Within MACE-MPA-0 (machine-learned potential), Ru2Co3Ag [P4/mmm] is found to have a volume of 13.1 Å3/atom. KB3S5 [P1, #1] (under uniaxial strain of +2.4% in the [010] direction) was studied in evGW0@r2SCAN, where its calculated band-gap energy equals 4.72 eV. TiNi4Pt [F-43m, #216] was studied in r2SCAN, where its density ρ equals 11.10 g/cc, its mean nearest-neighbor separation equals 2.458 Å, its cell parameter a equals 6.588 Å and its average nearest-neighbor distance at the 6-coordinate Ni site equals 2.329 Å. In4BAs2PSb2 [Cm] (-2.4% biaxial strain in the (001) plane, other dimensions held) was studied in PBEsol (remark: without LO-TO splitting), where its maximum zone-center phonon frequency (no LO-TO splitting) equals 601 cm-1. Within PBEsol, CrFe2Rh [I4/mmm, #139] (remark: doubtful) is found to have a net spin moment of 0.60 Bohr magnetons per atom. Within PBEsol, KY2BiO6 [R3, #146] (under an applied pressure of 8 GPa) (remark: without LO-TO splitting) is found to have a maximum zone-center phonon frequency (no LO-TO splitting) of 662 cm-1. Within MS2, Ca2Ag3Sn [R-3m] is found to have a DOS within ~0.2 eV of EF of 0.468 states/eV per atom. Hf2N2Se [C2/m] was studied in PET-OMat-S (machine-learned potential), where its volume equals 15.1 Å3/atom. HfTiN2O [I4mm, #107] (-0.8% isotropic strain within the (110) plane) was studied in PBEsol (remark: doubtful), where its static dielectric constant equals 24.1. Within PET-OMAD-S+D3(BJ) (machine-learned potential), Na2YBiTe4 [P2/m] is found to have an incompressibility of 35 GPa. HfCuZn6 [P4/mmm, #123] was studied in PBEsol, where its elastic modulus C33 equals 150.3 GPa, its elastic modulus C44 equals 64.83 GPa, its νH equals 0.315, its isotropic aggregate VP equals 4.413 km/s, its transverse wave speed cT in a polycrystalline solid equals 2.293 km/s and its θD^el equals 314.6 K. Within PBEsol, AsNbO4 [I4_1/a, #88] is found to have a lowest zone-center optical phonon frequency (negative if imaginary) of -166.2 cm-1. Within PBEsol, NaBi2 [Fd-3m, #227] is found to have an incompressibility of 36 GPa. Within MS-PBEl, Ag4Cd2Si2Se7S [Pm, #6] (remark: doubtful: it includes the strain energy of another functional's geometry) is found to have a heat of formation of -0.33 eV atom⁻¹. B19 TiPt [Pmma, #51] was studied in SG4, where its heat of formation equals -0.94 eV atom⁻¹. Within PBEsol, Y2LaCu [P4mm, #99] (remark: doubtful) is found to have an electron-phonon resistivity at 300 K of 87.3 μΩ cm. Ti4GaO2S [P-6m2, #187] was studied in MACE-MPA-0 (machine-learned potential) (remark: doubtful: it relaxed to a cell whose proportions differ from the given one's by over 8%), where its lowest zone-center optical phonon frequency (negative if imaginary) equals 94.13 cm-1. NbW3 [Immm] was studied in LAK, where its heat of formation equals -0.02 eV atom⁻¹. Within optB88-vdW, Ti3VAl2C2 [P3m1, #156] (remark: doubtful: the average over energy may be far from the value at the Fermi level itself, and can even change the other way) is found to have a DOS within ~0.2 eV of EF of 0.444 states/eV per atom. W3Zn2CdAl6 [Fmmm, #69] was studied in AM05, where its DOS within ~0.4 eV of EF equals 0.140 states/eV per atom. Within LAK, LaOBr [P4/nmm, #129] (remark: doubtful: it includes the strain energy of another functional's geometry) is found to have a heat of formation of -3.45 eV atom⁻¹. Within PBE0+SOC, Ca2TeI2 [R-3m] is found to have a calculated min. direct gap of 4.799 eV. ZrNb2N3 [P4/nmm] was studied in HISS, where its volume equals 10.9 Å3/atom. Within HSE06+D3(BJ), Al2S2Se [C2/m, #12] is found to have a heat of formation of -1.17 eV atom⁻¹.